{"compound": "InAlP2", "space_group": "P-4m2, No. 115", "system": "uniaxially strained by +1% along [001]", "method": "GFN1-xTB (tight binding)", "average volume per atom [Å^3/atom]": 23.8}
{"compound": "Hf3SSe2Te3", "space_group": "P3m1, No. 156", "system": "ε_biax = -1.6% in the (0001) plane", "method": "rev-vdW-DF2", "average volume per atom [Å^3/atom]": 26.2}
{"compound": "SnCd4S3Se2", "space_group": "C2/m, No. 12", "method": "DFT-PBEsol", "average volume per atom [Å^3/atom]": 21.5}
{"compound": "MnWS2Se2", "space_group": "P-3m1, No. 164", "method": "r2SCAN+rVV10", "average volume per atom [Å^3/atom]": 19.4}